Computed values

C8H10CoN4O6S2 [P-1, no. 2] / r2SCAN+rVV10 / rms displacement along one axis at 298 K (Co): 0.122 Å / rms displacement along one axis at 298 K (C): 0.116 Å / rms displacement along one axis at 298 K (O): 0.142 Å / rms displacement along one axis at 298 K (N): 0.123 Å / rms displacement along one axis at 298 K (H): 0.173 Å / rms displacement along one axis at 298 K (S): 0.128 Å
Al2SrSi2O8 [P-3c1, no. 165] / r2SCAN / rms displacement along one axis at 298 K (Sr): 0.094 Å / rms displacement along one axis at 298 K (Al): 0.073 Å / rms displacement along one axis at 298 K (Si): 0.071 Å / rms displacement along one axis at 298 K (O): 0.093 Å
Er2Y5Pd2Te2 [Imm2] / r2SCAN / rms displacement along one axis at 298 K (Er): 0.103 Å / rms displacement along one axis at 298 K (Y): 0.096 Å / rms displacement along one axis at 298 K (Pd): 0.120 Å / rms displacement along one axis at 298 K (Te): 0.091 Å
Co8RhS8 [Fm-3m] / r2SCAN / rms displacement along one axis at 298 K (Co): 0.066 Å / rms displacement along one axis at 298 K (Rh): 0.061 Å / rms displacement along one axis at 298 K (S): 0.067 Å
GaCuSiSe4 [I-4, no. 82] / r2SCAN / rms displacement along one axis at 298 K (Cu): 0.126 Å / rms displacement along one axis at 298 K (Ga): 0.099 Å / rms displacement along one axis at 298 K (Si): 0.094 Å / rms displacement along one axis at 298 K (Se): 0.100 Å
NiVO4 [C2/m] / r2SCAN+U / rms displacement along one axis at 298 K (Ni): 0.063 Å / rms displacement along one axis at 298 K (V): 0.066 Å / rms displacement along one axis at 298 K (O): 0.089 Å
NiCr2O4 [Ima2] / r2SCAN+U / rms displacement along one axis at 298 K (Ni): 0.069 Å / rms displacement along one axis at 298 K (Cr): 0.059 Å / rms displacement along one axis at 298 K (O): 0.070 Å
Ba3MnSb2O9 [C2/c] / r2SCAN+U / rms displacement along one axis at 298 K (Ba): 0.092 Å / rms displacement along one axis at 298 K (Mn): 0.074 Å / rms displacement along one axis at 298 K (Sb): 0.064 Å / rms displacement along one axis at 298 K (O): 0.105 Å
Zn4RbAs3 [P4/mmm, no. 123] / r2SCAN / rms displacement along one axis at 298 K (Rb): 0.158 Å / rms displacement along one axis at 298 K (Zn): 0.132 Å / rms displacement along one axis at 298 K (As): 0.117 Å
CuEuSb [P63/mmc, no. 194] / r2SCAN / rms displacement along one axis at 298 K (Eu): 0.098 Å / rms displacement along one axis at 298 K (Cu): 0.114 Å / rms displacement along one axis at 298 K (Sb): 0.090 Å
BeZnSe2 [Pmn21, no. 31] / r2SCAN / rms displacement along one axis at 298 K (Zn): 0.102 Å / rms displacement along one axis at 298 K (Be): 0.099 Å / rms displacement along one axis at 298 K (Se): 0.085 Å
Fe2Se3 [C2/m, no. 12] / r2SCAN / rms displacement along one axis at 298 K (Fe): 0.123 Å / rms displacement along one axis at 298 K (Se): 0.103 Å
Lu3GdS6 [P21/m, no. 11] / r2SCAN / rms displacement along one axis at 298 K (Gd): 0.082 Å / rms displacement along one axis at 298 K (Lu): 0.083 Å / rms displacement along one axis at 298 K (S): 0.084 Å
TaTi7N8 [Fm-3m, no. 225] / r2SCAN / rms displacement along one axis at 298 K (Ti): 0.060 Å / rms displacement along one axis at 298 K (Ta): 0.052 Å / rms displacement along one axis at 298 K (N): 0.057 Å
InRbP2O7 [P21/c, no. 14] / r2SCAN / rms displacement along one axis at 298 K (Rb): 0.136 Å / rms displacement along one axis at 298 K (In): 0.078 Å / rms displacement along one axis at 298 K (P): 0.084 Å / rms displacement along one axis at 298 K (O): 0.121 Å
SrRuO3 [Pnma] / r2SCAN / rms displacement along one axis at 298 K (Sr): 0.081 Å / rms displacement along one axis at 298 K (Ru): 0.051 Å / rms displacement along one axis at 298 K (O): 0.085 Å